Computed values

Crystal; Case; Method; Remark; Bond dissociation energy at 0 K [eV]
gas-phase dissociation Hf(SiMe3)Cl3 → Hf(SiMe3)Cl2 + Cl; -; PBE0-D3(BJ)//ωB97X-D3(BJ); not checked against measurements; 5.49
TaCl3(OH) → TaCl2(OH) + Cl (gas phase); -; B2GP-PLYP-D3(BJ)//ωB97X-D3(BJ); "not checked against measurements; a ground state's spin is unsure"; 4.31
gas-phase dissociation AsCl2(NHtBu) → AsCl(NHtBu) + Cl; -; ωB97M-V//ωB97X-D3(BJ); not checked against measurements; 3.33
MoF4(OH) → MoF3(OH) + F (gas phase); -; PBE0-D3(BJ)//ωB97X-D3(BJ); not checked against measurements; 4.22
the gas-phase dissociation GaH3(thf) → GaH2(thf) + H; thf: tetrahydrofuran; PBE0-D3(BJ)//ωB97X-D3(BJ); not checked against measurements; 3.39
the gas-phase dissociation SbCl2(SMe) → SbCl(SMe) + Cl; -; r2SCAN-D4//ωB97X-D3(BJ); not checked against measurements; 3.39
the gas-phase dissociation SiF3(dmae) → SiF2(dmae) + F; dmae: 2-dimethylaminoethoxo; PBE0-D3(BJ)//ωB97X-D3(BJ); not checked against measurements; 6.56
the gas-phase dissociation PFCl2 → PCl2 + F; -; ωB97M-V//ωB97X-D3(BJ); not checked against measurements; 5.06
AsOI → AsI + O (gas phase); -; r2SCAN-D4//ωB97X-D3(BJ); not checked against measurements; 5.04
gas-phase dissociation InMe(NHMe) → InMe + NHMe; -; r2SCAN-D4//ωB97X-D3(BJ); not checked against measurements; 1.32
the gas-phase dissociation WOCl4(NCMe) → WOCl4 + MeCN; NCMe: acetonitrile; B2GP-PLYP-D3(BJ)//ωB97X-D3(BJ); not checked against measurements; 0.79
gas-phase dissociation Zr(MeCp)2Me → Zr(MeCp)2 + CH3; -; ωB97M-V//ωB97X-D3(BJ); not checked against measurements; 3.03
gas-phase dissociation Ta(iPr)Cl4 → TaCl4 + iPr; -; B2GP-PLYP-D3(BJ)//ωB97X-D3(BJ); not checked against measurements; 2.22
gas-phase dissociation GeH2(NMe2)2 → GeH2(NMe2) + NMe2; -; r2SCAN-D4//ωB97X-D3(BJ); not checked against measurements; 2.64
gas-phase dissociation Hf(NH2)(NMe2)3 → Hf(NH2)(NMe2)2 + NMe2; -; r2SCAN-D4//ωB97X-D3(BJ); not checked against measurements; 3.80
dissociation of gaseous TeH(SiH3) into TeH and SiH3; -; CCSD(T)//ωB97X-D3(BJ); not checked against measurements; 2.59
the gas-phase dissociation BCl2I → BCl2 + I; -; PBE0-D3(BJ)//ωB97X-D3(BJ); not checked against measurements; 3.41
ScBr2(NH2) → ScBr(NH2) + Br (gas phase); -; ωB97M-V//ωB97X-D3(BJ); not checked against measurements; 4.59
CF2Br2 → CF2Br + Br (gas phase); -; ωB97M-V//ωB97X-D3(BJ); not checked against measurements; 2.71
gas-phase dissociation SnMe3(NMe2) → SnMe3 + NMe2; -; r2SCAN-D4//ωB97X-D3(BJ); not checked against measurements; 2.42
reaction AuH(g) → Au(g) + H(g); -; r2SCAN-D4//ωB97X-D3(BJ); not checked against measurements; 3.23
dissociation of gaseous W(CO)(PH3) into W(PH3) and CO; -; CCSD(T)//ωB97X-D3(BJ); "not checked against measurements; a ground state's spin is unsure"; 1.58
gas-phase dissociation MgCl(OSiMe3) → MgCl + OSiMe3; -; r2SCAN-D4//ωB97X-D3(BJ); not checked against measurements; 4.68
the gas-phase dissociation P(vinyl)3 → P(vinyl)2 + C2H3; -; B2GP-PLYP-D3(BJ)//ωB97X-D3(BJ); not checked against measurements; 3.16